DFT results

Pb2FeNbO6 (P4/mmm), +1.5% biaxial strain in the (100) plane by PBEsol (remark: doubtful) → lattice constant c 8.025 Å, maximum first-shell O–neighbour separation r$_{max}$ 2.033 Å
Ba$_{2}$TiTaO$_{6}$ (P4/mmm, tetragonal), +1% equibiaxial strain in (100) by PBE → lattice constant c 8.240 Å, crystal density 7.269 g cm⁻³, average nearest-neighbor distance ⟨d$_{NN}$⟩ 2.185 Å, d$_{min}$(Ba–first shell) 2.805 Å, maximum first-shell Ba–neighbour separation r$_{max}$ 2.993 Å, out-of-plane strain normal to (100) -0.585 %
MoWSe$_{6}$ (P4mm, tetragonal) by PBE (remark: doubtful) → lattice constant c 6.729 Å
Ta$_{5}$P$_{6}$ (P6$_{3}$/mcm, hexagonal), +1.5% equibiaxial strain in (10$\bar{1}$0) by PBEsol → lattice constant c 11.78 Å, crystal density 9.891 g cm⁻³, average nearest-neighbor distance ⟨d$_{NN}$⟩ 2.493 Å, d$_{min}$(Ta–first shell) 2.491 Å, maximum first-shell Ta–neighbour separation r$_{max}$ 2.590 Å, out-of-plane strain normal to (10$\bar{1}$0) -0.986 %